Simulation summary

GaInPSb (P3m1, No. 156) (-2.4% biaxial strain parallel to (0001)) was studied in LDA, where its lowest zone-center optical phonon frequency (negative if imaginary) equals 40.82 cm-1.
Within SevenNet-0 (machine-learned potential), SrH4As2O8 (P-1) is found to have a lowest zone-center optical phonon frequency (negative if imaginary) of -456.5 cm-1.
Within PET-OMat-S (machine-learned potential), Li3Bi (P63/mmc) (+2.4% uniaxial strain along [11-20]) is found to have a lowest zone-center optical phonon frequency (negative if imaginary) of 36.13 cm-1.
N<sub>2</sub>OZr<sub>2</sub> (I4/mmm, No. 139) (external pressure of 1.5 GPa) was studied in PBEsol, where its lowest zone-center optical phonon frequency (negative if imaginary) equals 152.9 cm-1.